Relaxed structures from a DFT study of Si on B's site next to a vacancy of N in BN (F-43m)

They can include metastable forms and reference structures, such as a clean host or a free molecule. Learned potentials proposed many of the starting structures, and made any amorphous part.

A periodic cell (B127N127Si, charge +1, net moment 1 μB), relaxed in DD-r2SCAN (22.4% exact exchange):
255
Lattice="-7.1836 7.1836 7.1836 7.1836 -7.1836 7.1836 7.1836 7.1836 -7.1836" pbc="T T T"
B 7.058 5.257 -5.256
N 4.488 4.486 -4.485
N 8.073 4.5 -4.5
N 6.294 6.283 -4.488
N 4.483 8.079 -4.479
B 7.169 3.571 -3.57
B 5.366 5.371 -3.565
N 4.491 2.693 -2.693
N 8.08 2.694 -2.694
N 2.693 4.491 -2.694
N 6.283 4.486 -2.688
N 4.49 6.284 -2.691
B 3.598 1.799 -1.799
B 7.181 1.792 -1.792
B 10.778 1.796 -1.796
B 1.796 3.598 -1.797
B 5.384 3.588 -1.787
B 8.979 3.594 -1.796
B 3.588 5.387 -1.791
B 7.184 5.389 -1.787
B 5.388 7.184 -1.79
B 3.594 8.974 -1.798
N 0.982 0.922 -0.922
N 4.486 0.898 -0.898
N 8.081 0.898 -0.898
N 11.685 0.892 -0.891
N 2.709 2.712 -0.9
N 6.284 2.692 -0.896
N 9.879 2.694 -0.9
N 4.493 4.494 -0.896
N 8.081 4.49 -0.898
N 2.694 6.285 -0.898
N 6.287 6.287 -0.896
N 4.49 8.08 -0.898
N 2.694 9.87 -0.905
B 1.8 12.515 -0.114
B 3.594 0 0
B 7.182 -0.001 0.001
B 10.774 0 0
B 1.832 1.834 -0.004
B 5.387 1.796 0.003
B 8.979 1.796 -0.001
B 0.002 3.595 0.002
B 3.599 3.603 0.002
B 7.184 3.591 0.002
B 1.795 5.389 0
B 5.39 5.391 0.003
B 3.592 7.183 0.001
B 1.798 8.971 -0.005
B 3.587 10.774 -0.012
Si 0.275 -0.209 0.209
N 4.48 -0.895 0.895
N 8.08 -0.898 0.898
N 11.674 -0.901 0.901
N 2.701 0.92 0.9
N 6.282 0.896 0.897
N 9.879 0.897 0.896
N 0.902 2.7 0.903
N 4.493 2.7 0.9
N 8.082 2.692 0.896
N -0.897 4.49 0.897
N 2.695 4.494 0.9
N 6.287 4.491 0.898
N 0.898 6.286 0.897
N 4.49 6.288 0.899
N -0.897 8.08 0.897
N 2.694 8.081 0.897
N 0.896 9.873 0.893
N 4.481 9.883 0.896
N -0.89 11.672 0.901
N 2.656 11.695 0.881
N -0.905 0.908 0.964
B 3.568 -1.781 1.781
B 7.18 -1.795 1.796
B 10.768 -1.797 1.798
B 5.385 0.001 1.796
B 8.977 -0.002 1.793
B 12.548 0.008 1.814
B -0.006 1.83 1.832
B 3.605 1.814 1.807
B 7.183 1.792 1.792
B 10.774 1.796 1.794
B -1.797 3.598 1.797
B 1.799 3.602 1.802
B 5.391 3.595 1.796
B 8.981 3.589 1.792
B 0.001 5.389 1.796
B 3.592 5.391 1.797
B 7.185 5.388 1.795
B -1.794 7.181 1.793
B 1.797 7.182 1.796
B 5.387 7.186 1.796
B 0 8.971 1.794
B 3.589 8.981 1.794
B 1.789 10.773 1.779
B 1.8 0.114 1.853
N 4.472 -2.685 2.685
N 8.079 -2.694 2.694
N 2.656 -0.881 2.673
N 6.28 -0.898 2.692
N 9.876 -0.9 2.694
N 0.896 0.942 2.737
N 4.487 0.901 2.695
N 8.081 0.892 2.689
N -0.901 2.711 2.709
N 2.697 2.704 2.702
N 6.285 2.689 2.689
N 9.879 2.69 2.689
N 0.899 4.495 2.698
N 4.49 4.493 2.693
N 8.083 4.486 2.689
N -0.896 6.286 2.693
N 2.695 6.288 2.696
N 6.286 6.287 2.693
N -2.69 8.08 2.69
N 0.898 8.082 2.694
N 4.489 8.085 2.696
N -0.9 9.872 2.698
N 2.686 9.885 2.687
B 3.586 -3.586 3.587
B 7.18 -3.591 3.591
B 10.768 -3.596 3.597
B 1.789 -1.779 3.594
B 5.379 -1.794 3.587
B 8.976 -1.796 3.591
B 0.009 0.014 3.615
B 3.587 0.012 3.593
B 7.181 -0.003 3.589
B 10.768 -0.002 3.596
B -1.798 1.801 3.599
B 1.802 1.825 3.622
B 5.389 1.796 3.592
B 8.979 1.786 3.582
B 0 3.605 3.603
B 3.595 3.6 3.596
B 7.184 3.581 3.578
B -1.793 5.388 3.589
B 1.797 5.392 3.595
B 5.387 5.387 3.586
B 8.983 5.382 3.582
B 0 7.182 3.593
B 3.593 7.186 3.593
B -1.799 8.971 3.596
B 1.795 8.979 3.589
N 4.488 -4.488 4.489
N 8.083 -4.49 4.49
N 2.686 -2.687 4.482
N 6.281 -2.695 4.488
N 0.896 -0.893 4.494
N 4.481 -0.896 4.484
N 8.079 -0.9 4.488
N -0.899 0.899 4.494
N 2.694 0.905 4.497
N 6.284 0.896 4.488
N 9.876 0.893 4.489
N -2.694 2.693 4.49
N 0.898 2.709 4.506
N 4.49 2.694 4.491
N 8.082 2.678 4.474
N -0.899 4.495 4.495
N 2.695 4.495 4.494
N 6.283 4.475 4.473
N 9.881 4.482 4.48
N -2.69 6.284 4.484
N 0.898 6.288 4.492
N 4.494 6.285 4.493
N -0.899 8.08 4.492
N 2.695 8.084 4.49
B 7.19 -5.388 5.389
B 5.387 -3.594 5.387
B 3.589 -1.794 5.386
B 7.18 -1.796 5.386
B 1.798 0.005 5.397
B 5.385 0 5.386
B 8.978 -0.004 5.386
B 0.001 1.802 5.396
B 3.594 1.799 5.394
B 7.185 1.788 5.381
B -1.795 3.591 5.388
B 1.796 3.601 5.398
B 5.385 3.585 5.383
B 8.986 3.562 5.358
B -3.579 5.377 5.37
B -0.001 5.391 5.392
B 3.59 5.39 5.388
B 7.178 5.352 5.354
B -1.796 7.181 5.388
B 1.796 7.185 5.388
B 5.395 7.179 5.393
N 8.079 4.447 6.242
N 6.294 -4.499 6.292
N 4.489 -2.695 6.283
N 8.081 -2.693 6.285
N 2.694 -0.897 6.287
N 6.283 -0.899 6.283
N 0.897 0.901 6.289
N 4.49 0.898 6.287
N 8.081 0.895 6.283
N -0.9 2.696 6.288
N 2.693 2.695 6.291
N 6.285 2.69 6.285
N -2.697 4.489 6.283
N 0.897 4.495 6.291
N 4.483 4.479 6.289
N 6.278 6.22 6.276
N -4.482 6.284 6.263
N -0.901 6.287 6.288
N 2.695 6.287 6.287
B 5.395 -5.393 7.188
B 3.593 -3.593 7.182
B 1.797 -1.796 7.185
B 5.387 -1.796 7.181
B 0 0.003 7.187
B 3.592 -0.001 7.185
B 7.184 -0.003 7.181
B -1.798 1.798 7.184
B 1.794 1.798 7.187
B 5.388 1.79 7.183
B -0.002 3.595 7.187
B 3.585 3.588 7.186
B 7.192 3.569 7.17
B -1.799 5.388 7.183
B 1.794 5.391 7.186
B 5.364 5.37 7.176
N 4.494 -4.493 8.082
N 2.695 -2.696 8.079
N 0.898 -0.897 8.082
N 4.49 -0.899 8.08
N -0.9 0.901 8.082
N 2.694 0.898 8.082
N 0.896 2.696 8.084
N 4.49 2.692 8.084
N -0.903 4.492 8.082
N 2.693 4.49 8.084
B 3.592 -1.797 8.976
B 1.795 0 8.979
B -0.003 1.798 8.98
B 3.588 1.791 8.981
B -1.804 3.597 8.978
B 1.792 3.593 8.98
B 5.366 3.565 8.997
N 4.49 -2.693 9.875
N 2.695 -0.899 9.873
N 0.897 0.899 9.877
N -0.903 2.696 9.878
N 2.693 2.695 9.876
B 3.595 -3.596 10.768
B 0.002 -0.002 10.773
B 3.599 -0.002 10.764
B -1.796 1.797 10.777
B 1.796 1.798 10.769
N 0.902 -0.902 11.668
N -0.89 0.892 11.683
N 2.709 0.9 11.655
B 1.832 0.004 12.534

A periodic cell (B127N127Si, net moment 2 μB), relaxed in DD-r2SCAN (22.4% exact exchange):
255
Lattice="-7.1836 7.1836 7.1836 7.1836 -7.1836 7.1836 7.1836 7.1836 -7.1836" pbc="T T T"
B 7.069 5.366 -5.366
B 5.364 7.19 -5.354
N 8.061 4.516 -4.516
N 6.247 6.286 -4.454
N 4.471 8.085 -4.473
B 7.175 3.598 -3.597
B 5.366 5.384 -3.57
N 4.492 2.696 -2.695
N 8.08 2.7 -2.7
N 6.281 4.49 -2.69
N 4.477 6.286 -2.681
B 3.599 1.801 -1.801
B 7.185 1.799 -1.798
B 10.783 1.792 -1.791
B 1.797 3.594 -1.796
B 5.388 3.593 -1.794
B 8.979 3.595 -1.801
B 3.585 5.389 -1.789
B 7.182 5.389 -1.795
B 5.382 7.185 -1.79
B 3.59 8.978 -1.794
N 0.976 0.9 -0.899
N 4.495 0.903 -0.902
N 8.082 0.9 -0.9
N 11.688 0.886 -0.886
N 2.71 2.711 -0.901
N 6.288 2.696 -0.899
N 9.881 2.693 -0.9
N 0.897 4.489 -0.896
N 4.492 4.495 -0.896
N 8.082 4.491 -0.9
N 2.689 6.286 -0.893
N 6.285 6.288 -0.896
N 4.487 8.083 -0.894
N 2.693 9.874 -0.901
B 3.603 0.006 -0.006
B 7.184 0.001 -0.001
B 10.778 -0.004 0.005
B 1.828 1.819 -0.006
B 5.392 1.8 -0.001
B 8.981 1.796 -0.001
B 0.003 3.588 0.005
B 3.6 3.602 0
B 7.185 3.593 -0.001
B 1.794 5.388 0.002
B 5.389 5.391 0.002
B 3.589 7.185 0.003
B 1.793 8.979 0
Si 0.309 -0.31 0.31
N 4.488 -0.894 0.894
N 8.08 -0.898 0.899
N 11.669 -0.903 0.904
N 2.728 0.936 0.898
N 6.286 0.898 0.896
N 9.877 0.897 0.898
N 0.902 2.697 0.904
N 4.501 2.706 0.898
N 8.082 2.693 0.896
N -0.898 4.489 0.898
N 2.695 4.494 0.9
N 6.289 4.493 0.898
N 0.897 6.286 0.899
N 4.489 6.288 0.9
N 2.692 8.084 0.9
N 0.892 9.878 0.894
N -0.901 0.9 0.978
B 3.571 -1.78 1.78
B 7.181 -1.797 1.797
B 10.77 -1.799 1.799
B 5.387 0.001 1.795
B 8.978 -0.002 1.795
B 1.816 0.113 1.818
B -0.008 1.819 1.83
B 3.612 1.816 1.8
B 7.184 1.794 1.793
B 10.772 1.796 1.799
B -1.797 3.594 1.799
B 1.798 3.596 1.799
B 5.393 3.597 1.795
B 8.98 3.591 1.794
B 0.001 5.388 1.795
B 3.592 5.39 1.797
B 7.184 5.389 1.796
B 1.796 7.185 1.797
B 5.387 7.185 1.799
B -0.002 8.979 1.795
B 3.587 8.985 1.797
B 1.779 10.795 1.78
N 4.477 -2.687 2.687
N 8.078 -2.696 2.697
N 11.664 -2.699 2.7
N 2.666 -0.878 2.668
N 6.283 -0.899 2.693
N 9.873 -0.899 2.697
N 0.897 0.936 2.73
N 4.492 0.901 2.694
N 8.08 0.894 2.691
N -0.903 2.711 2.711
N 2.698 2.702 2.7
N 6.286 2.69 2.689
N 9.875 2.693 2.692
N 0.898 4.494 2.697
N 4.49 4.492 2.693
N 8.082 4.487 2.691
N -0.895 6.286 2.691
N 2.695 6.288 2.697
N 6.286 6.286 2.695
N 0.898 8.084 2.693
N 4.49 8.084 2.698
N -0.902 9.874 2.694
N 2.685 9.89 2.687
B 3.586 -3.587 3.587
B 7.182 -3.597 3.597
B 10.77 -3.593 3.593
B 1.779 -1.78 3.572
B 5.381 -1.797 3.589
B 8.976 -1.797 3.593
B -0.007 0.006 3.605
B 3.585 0.007 3.587
B 7.181 -0.003 3.591
B 10.764 0 3.601
B -1.803 1.801 3.601
B 1.798 1.816 3.613
B 5.388 1.794 3.591
B 8.977 1.79 3.587
B -0.001 3.602 3.601
B 3.592 3.596 3.593
B 7.182 3.583 3.582
B -1.791 5.389 3.587
B 1.796 5.39 3.593
B 5.386 5.386 3.59
B 0.002 7.185 3.591
B 3.595 7.184 3.597
B -1.796 8.978 3.591
B 1.796 8.985 3.589
N 4.49 -4.492 4.492
N 8.084 -4.496 4.496
N 2.685 -2.687 4.478
N 6.282 -2.698 4.491
N 9.874 -2.693 4.491
N 0.892 -0.894 4.489
N 4.482 -0.898 4.484
N 8.078 -0.9 4.491
N -0.904 0.903 4.497
N 2.693 0.901 4.494
N 6.283 0.895 4.488
N 9.871 0.896 4.494
N -2.697 2.696 4.494
N 0.896 2.706 4.503
N 4.487 2.69 4.488
N 8.08 2.681 4.478
N -0.898 4.495 4.494
N 2.692 4.492 4.491
N 6.281 4.473 4.473
N -2.683 6.286 4.478
N 0.898 6.288 4.491
N 4.494 6.282 4.496
N -4.474 8.085 4.473
N -0.896 8.083 4.488
N 2.697 8.084 4.491
B 7.199 -5.409 5.41
B 5.391 -3.601 5.392
B 3.587 -1.797 5.382
B 7.181 -1.799 5.388
B 1.793 0.001 5.389
B 5.384 -0.002 5.385
B 8.975 -0.001 5.39
B -0.003 1.8 5.394
B 3.59 1.794 5.39
B 7.181 1.79 5.384
B -1.795 3.593 5.39
B 1.793 3.597 5.394
B 5.381 3.584 5.383
B 8.982 3.571 5.368
B -3.572 5.384 5.368
B 0 5.391 5.39
B 3.588 5.386 5.388
B 7.176 5.354 5.365
B -5.356 7.19 5.365
B -1.791 7.185 5.384
B 1.797 7.185 5.388
B 5.408 7.167 5.41
N 8.08 4.454 6.249
N -4.455 6.286 6.249
N 6.296 -4.506 6.298
N 4.49 -2.698 6.284
N 2.692 -0.899 6.284
N 6.282 -0.9 6.284
N 0.895 0.898 6.287
N 4.487 0.895 6.285
N 8.078 0.897 6.286
N -0.9 2.696 6.289
N 2.687 2.69 6.288
N 6.28 2.687 6.281
N -2.692 4.49 6.283
N 0.896 4.493 6.29
N 4.471 4.473 6.283
N 6.283 6.207 6.284
N -0.898 6.288 6.286
N 2.694 6.286 6.287
B -5.368 5.367 7.071
B 5.408 -5.409 7.201
B 3.595 -3.597 7.184
B 1.796 -1.797 7.183
B 5.387 -1.799 7.182
B -0.002 0.001 7.185
B 3.589 -0.003 7.183
B 7.181 -0.001 7.183
B -1.8 1.799 7.186
B 1.791 1.794 7.185
B 5.382 1.79 7.182
B -3.599 3.598 7.177
B -0.002 3.593 7.187
B 3.58 3.583 7.184
B 7.176 3.579 7.178
B -1.796 5.389 7.183
B 1.794 5.389 7.186
B 5.364 5.354 7.178
N 4.494 -4.496 8.086
N 2.695 -2.696 8.08
N 0.897 -0.898 8.081
N 4.489 -0.9 8.08
N -0.901 0.9 8.084
N 2.689 0.894 8.081
N 6.285 0.897 8.08
N -2.702 2.7 8.082
N 0.894 2.693 8.084
N 4.477 2.681 8.082
N -4.517 4.516 8.063
N -0.901 4.491 8.084
N 2.689 4.487 8.083
N 6.247 4.454 8.082
B 3.592 -1.797 8.977
B 1.794 -0.002 8.98
B 5.389 -0.001 8.976
B -0.003 1.796 8.983
B 3.585 1.79 8.978
B -1.803 3.595 8.981
B 1.792 3.591 8.981
B 5.366 3.571 8.983
N 4.49 -2.693 9.876
N 2.695 -0.899 9.874
N 0.897 0.897 9.879
N 4.492 0.896 9.872
N -0.901 2.693 9.882
N 2.69 2.693 9.877
B 3.592 -3.593 10.771
B 1.798 -1.799 10.771
B 0.003 -0.004 10.78
B 3.6 0 10.766
B -1.793 1.792 10.785
B 1.797 1.796 10.773
N 2.698 -2.699 11.665
N 0.902 -0.903 11.671
N -0.887 0.886 11.69

A periodic cell (B127N127Si, net moment 2 μB), relaxed in r2SCAN:
255
Lattice="-7.2192 7.2192 7.2192 7.2192 -7.2192 7.2192 7.2192 7.2192 -7.2192" pbc="T T T"
B 7.104 5.393 -5.393
B 5.39 7.226 -5.381
N 8.101 4.539 -4.539
N 6.278 6.317 -4.476
N 4.493 8.125 -4.495
B 7.21 3.615 -3.615
B 5.393 5.411 -3.588
N 4.514 2.709 -2.709
N 8.12 2.714 -2.713
N 6.312 4.512 -2.703
N 4.499 6.317 -2.694
B 3.617 1.811 -1.81
B 7.22 1.808 -1.807
B 10.837 1.801 -1.8
B 1.806 3.612 -1.805
B 5.415 3.611 -1.803
B 9.024 3.613 -1.81
B 3.603 5.416 -1.798
B 7.217 5.416 -1.804
B 5.409 7.221 -1.799
B 3.607 9.022 -1.803
N 0.982 0.904 -0.904
N 4.518 0.907 -0.907
N 8.122 0.904 -0.904
N 11.747 0.89 -0.89
N 2.723 2.725 -0.905
N 6.319 2.709 -0.903
N 9.93 2.706 -0.904
N 0.901 4.511 -0.901
N 4.515 4.518 -0.9
N 8.122 4.513 -0.904
N 2.703 6.317 -0.898
N 6.316 6.319 -0.901
N 4.509 8.123 -0.899
N 2.706 9.923 -0.905
B 3.622 0.006 -0.006
B 7.219 0.001 -0.001
B 10.832 -0.004 0.005
B 1.837 1.828 -0.007
B 5.419 1.809 -0.001
B 9.026 1.805 -0.001
B 0.003 3.605 0.005
B 3.617 3.62 0
B 7.221 3.611 -0.001
B 1.803 5.415 0.002
B 5.415 5.418 0.002
B 3.607 7.22 0.003
B 1.802 9.023 0
Si 0.315 -0.316 0.317
N 4.51 -0.898 0.898
N 8.12 -0.903 0.903
N 11.727 -0.908 0.908
N 2.742 0.94 0.903
N 6.317 0.902 0.901
N 9.926 0.901 0.903
N 0.907 2.71 0.908
N 4.523 2.719 0.902
N 8.122 2.707 0.9
N -0.902 4.511 0.903
N 2.708 4.516 0.904
N 6.32 4.516 0.902
N 0.901 6.317 0.903
N 4.511 6.319 0.905
N 2.705 8.124 0.904
N 0.897 9.927 0.898
N -0.906 0.904 0.984
B 3.588 -1.788 1.789
B 7.217 -1.806 1.806
B 10.823 -1.807 1.808
B 5.414 0.001 1.804
B 9.022 -0.002 1.804
B 1.825 0.114 1.826
B -0.008 1.828 1.839
B 3.63 1.825 1.809
B 7.219 1.803 1.802
B 10.825 1.805 1.807
B -1.806 3.612 1.807
B 1.806 3.614 1.808
B 5.419 3.615 1.804
B 9.024 3.609 1.803
B 0.001 5.415 1.804
B 3.609 5.417 1.806
B 7.22 5.416 1.805
B 1.805 7.22 1.806
B 5.413 7.221 1.808
B -0.002 9.023 1.804
B 3.605 9.03 1.806
B 1.787 10.849 1.789
N 4.499 -2.7 2.7
N 8.118 -2.709 2.71
N 11.721 -2.712 2.713
N 2.679 -0.883 2.681
N 6.314 -0.904 2.707
N 9.921 -0.904 2.71
N 0.901 0.94 2.744
N 4.514 0.906 2.707
N 8.12 0.898 2.704
N -0.907 2.725 2.725
N 2.711 2.716 2.713
N 6.317 2.703 2.702
N 9.924 2.706 2.705
N 0.903 4.516 2.71
N 4.512 4.514 2.706
N 8.122 4.51 2.704
N -0.899 6.317 2.704
N 2.708 6.319 2.71
N 6.317 6.317 2.708
N 0.903 8.124 2.707
N 4.512 8.124 2.712
N -0.907 9.923 2.707
N 2.699 9.939 2.7
B 3.603 -3.604 3.605
B 7.218 -3.614 3.615
B 10.823 -3.611 3.611
B 1.787 -1.788 3.59
B 5.407 -1.806 3.607
B 9.02 -1.806 3.611
B -0.007 0.006 3.623
B 3.603 0.008 3.604
B 7.217 -0.003 3.609
B 10.817 0.001 3.619
B -1.812 1.811 3.618
B 1.807 1.825 3.631
B 5.415 1.803 3.609
B 9.021 1.799 3.605
B -0.002 3.62 3.619
B 3.61 3.614 3.611
B 7.218 3.601 3.6
B -1.8 5.416 3.605
B 1.805 5.417 3.611
B 5.413 5.412 3.608
B 0.002 7.22 3.609
B 3.613 7.22 3.615
B -1.804 9.022 3.609
B 1.805 9.03 3.607
N 4.513 -4.514 4.514
N 8.124 -4.518 4.518
N 2.699 -2.7 4.5
N 6.313 -2.711 4.514
N 9.923 -2.706 4.514
N 0.897 -0.898 4.511
N 4.504 -0.902 4.506
N 8.118 -0.904 4.513
N -0.908 0.907 4.519
N 2.706 0.906 4.516
N 6.314 0.899 4.511
N 9.92 0.901 4.516
N -2.71 2.709 4.516
N 0.901 2.719 4.525
N 4.509 2.704 4.511
N 8.12 2.695 4.5
N -0.902 4.518 4.516
N 2.705 4.514 4.514
N 6.312 4.495 4.495
N -2.696 6.317 4.5
N 0.903 6.319 4.513
N 4.517 6.313 4.518
N -4.496 8.125 4.495
N -0.9 8.123 4.511
N 2.71 8.124 4.514
B 7.235 -5.437 5.437
B 5.417 -3.619 5.419
B 3.605 -1.806 5.409
B 7.216 -1.808 5.415
B 1.802 0.001 5.416
B 5.41 -0.002 5.412
B 9.019 -0.001 5.417
B -0.003 1.809 5.421
B 3.607 1.803 5.417
B 7.216 1.799 5.411
B -1.804 3.611 5.416
B 1.802 3.615 5.421
B 5.407 3.601 5.409
B 9.026 3.588 5.395
B -3.589 5.411 5.395
B 0 5.418 5.417
B 3.606 5.412 5.415
B 7.211 5.381 5.392
B -5.382 7.226 5.392
B -1.8 7.221 5.411
B 1.806 7.221 5.415
B 5.435 7.203 5.437
N 6.328 -4.529 6.329
N 4.512 -2.711 6.315
N 2.705 -0.904 6.315
N 6.314 -0.904 6.315
N 0.899 0.902 6.318
N 4.509 0.899 6.316
N 8.118 0.901 6.317
N -0.905 2.709 6.321
N 2.7 2.703 6.319
N 6.311 2.7 6.313
N -2.705 4.512 6.314
N 0.901 4.516 6.321
N 4.493 4.495 6.314
N 8.12 4.476 6.279
N 6.314 6.236 6.315
N -4.477 6.317 6.279
N -0.902 6.319 6.317
N 2.707 6.317 6.318
B -5.395 5.393 7.106
B 5.435 -5.437 7.236
B 3.613 -3.614 7.219
B 1.805 -1.806 7.218
B 5.413 -1.808 7.218
B -0.002 0.001 7.221
B 3.607 -0.003 7.218
B 7.217 -0.001 7.219
B -1.809 1.808 7.222
B 1.8 1.803 7.221
B 5.409 1.799 7.218
B -3.616 3.615 7.212
B -0.002 3.611 7.223
B 3.598 3.601 7.219
B 7.212 3.596 7.214
B -1.805 5.416 7.219
B 1.803 5.415 7.221
B 5.39 5.381 7.212
N 4.517 -4.518 8.126
N 2.708 -2.709 8.12
N 0.901 -0.903 8.121
N 4.511 -0.904 8.119
N -0.906 0.904 8.124
N 2.703 0.898 8.121
N 6.316 0.901 8.12
N -2.715 2.714 8.122
N 0.899 2.707 8.124
N 4.499 2.695 8.122
N -4.54 4.539 8.102
N -0.906 4.513 8.124
N 2.702 4.51 8.123
N 6.278 4.476 8.122
B 3.609 -1.806 9.022
B 1.803 -0.002 9.024
B 5.415 -0.001 9.021
B -0.003 1.805 9.027
B 3.603 1.799 9.023
B -1.812 3.613 9.025
B 1.801 3.609 9.026
B 5.393 3.588 9.028
N 4.512 -2.706 9.924
N 2.708 -0.904 9.923
N 0.901 0.901 9.928
N 4.515 0.901 9.921
N -0.906 2.706 9.931
N 2.704 2.706 9.926
B 3.61 -3.611 10.825
B 1.806 -1.807 10.825
B 0.003 -0.004 10.834
B 3.617 0.001 10.819
B -1.802 1.801 10.838
B 1.806 1.805 10.827
N 2.711 -2.712 11.723
N 0.907 -0.908 11.728
N -0.891 0.89 11.748
